First-principles data

Task: estimate the DFT (r2SCAN) result for Ca2RhIrGe4 [Amm2].
Answer: colour CIELAB (L*) 72, colour CIELAB (a*) 2, colour CIELAB (b*) 3 and colour CIELAB (C*) 4

Task: estimate the DFT (r2SCAN) result for MgNiRh4Ga2 [P4/mmm].
Answer: colour CIELAB (L*) 80, colour CIELAB (a*) 0.00, colour CIELAB (b*) 2 and colour CIELAB (C*) 2

Task: estimate the r2SCAN+rVV10 result for Ba2Se3Te [Immm, #71].
Answer: colour CIELAB (L*) 66, colour CIELAB (a*) 2, colour CIELAB (b*) 9 and colour CIELAB (C*) 10

Task: estimate the DFT (r2SCAN) result for Ba5Ag4In [P4/mmm].
Answer: colour CIELAB (L*) 67, colour CIELAB (a*) -1, colour CIELAB (b*) -18 and colour CIELAB (C*) 18

Task: estimate the DFT (r2SCAN) result for Ni3C [P6322].
Answer: colour CIELAB (L*) 72, colour CIELAB (a*) 1, colour CIELAB (b*) 0.00 and colour CIELAB (C*) 1

Task: estimate the DFT (r2SCAN) result for AlCoCuNi [F-43m, #216].
Answer: colour CIELAB (L*) 83, colour CIELAB (a*) 0.00, colour CIELAB (b*) 9 and colour CIELAB (C*) 9

Q: What does DFT (r2SCAN) give for V4P2N [Pbam]?
A: The colour CIELAB (L*) is 80, the colour CIELAB (a*) is 0.00, the colour CIELAB (b*) is 5 and the colour CIELAB (C*) is 5.

Q: What does DFT (r2SCAN) give for In3NiY2 [Pmm2, #25]?
A: The colour CIELAB (L*) is 76, the colour CIELAB (a*) is 2, the colour CIELAB (b*) is 5 and the colour CIELAB (C*) is 6.

Q: What does DFT (r2SCAN) give for HfSnTa2 [P21/m, #11]?
A: The colour CIELAB (L*) is 77, the colour CIELAB (a*) is 0.00, the colour CIELAB (b*) is 4 and the colour CIELAB (C*) is 4.

Q: What does DFT (r2SCAN) give for AlCa2Rh2 [Immm, #71]?
A: The colour CIELAB (L*) is 75, the colour CIELAB (a*) is -1, the colour CIELAB (b*) is 4 and the colour CIELAB (C*) is 4.

Task: estimate the DFT (r2SCAN) result for Au5Cu6Si [Immm, #71].
Answer: colour CIELAB (L*) 84, colour CIELAB (a*) 4, colour CIELAB (b*) 8 and colour CIELAB (C*) 9

Task: estimate the DFT (r2SCAN) result for LaMgSn2 [P4/mmm, #123].
Answer: colour CIELAB (L*) 82, colour CIELAB (a*) 1, colour CIELAB (b*) 3 and colour CIELAB (C*) 3

Task: estimate the DFT (r2SCAN) result for MgHfZr [P4/nmm].
Answer: colour CIELAB (L*) 83, colour CIELAB (a*) -1, colour CIELAB (b*) 6 and colour CIELAB (C*) 6

Q: What does DFT (r2SCAN) give for Au2Ga2MgSc [P-3m1, #164]?
A: The colour CIELAB (L*) is 75, the colour CIELAB (a*) is 3, the colour CIELAB (b*) is 0.00 and the colour CIELAB (C*) is 3.

Q: What does DFT (r2SCAN) give for La3Pd2Si4Zn2 [Immm, #71]?
A: The colour CIELAB (L*) is 75, the colour CIELAB (a*) is -3, the colour CIELAB (b*) is -1 and the colour CIELAB (C*) is 3.

Q: What does DFT (r2SCAN) give for Ag2Ba3Ga9 [Immm, #71]?
A: The colour CIELAB (L*) is 82, the colour CIELAB (a*) is -1, the colour CIELAB (b*) is 1 and the colour CIELAB (C*) is 1.

Q: What does DFT (r2SCAN) give for Ag3Sc2Sn3 [Pmmm, #47]?
A: The colour CIELAB (L*) is 82, the colour CIELAB (a*) is 1, the colour CIELAB (b*) is 3 and the colour CIELAB (C*) is 3.

Q: What does DFT (r2SCAN) give for SiTa4Zn [I422, #97]?
A: The colour CIELAB (L*) is 77, the colour CIELAB (a*) is 1, the colour CIELAB (b*) is -1 and the colour CIELAB (C*) is 2.

Task: estimate the DFT (r2SCAN) result for CuIn3Sc3Si2 [P-62m, #189].
Answer: colour CIELAB (L*) 77, colour CIELAB (a*) 2, colour CIELAB (b*) 1 and colour CIELAB (C*) 2

Q: What does DFT (r2SCAN) give for Ta2Nb3Ru2 [C2/m]?
A: The colour CIELAB (L*) is 82, the colour CIELAB (a*) is 1, the colour CIELAB (b*) is 1 and the colour CIELAB (C*) is 2.

Task: estimate the DFT (r2SCAN) result for AuIr2Si4 [R-3m, #166].
Answer: colour CIELAB (L*) 73, colour CIELAB (a*) 4, colour CIELAB (b*) -3 and colour CIELAB (C*) 5

Q: What does DFT (r2SCAN) give for ScPt2Ga [P63/mmc]?
A: The colour CIELAB (L*) is 74, the colour CIELAB (a*) is 2, the colour CIELAB (b*) is 2 and the colour CIELAB (C*) is 3.

Task: estimate the DFT (r2SCAN) result for Cu5Sb2 [Ibam, #72].
Answer: colour CIELAB (L*) 82, colour CIELAB (a*) -2, colour CIELAB (b*) -3 and colour CIELAB (C*) 3

Task: estimate the DFT (r2SCAN) result for La5Pt3 [P63/mcm].
Answer: colour CIELAB (L*) 84, colour CIELAB (a*) -4, colour CIELAB (b*) 22 and colour CIELAB (C*) 22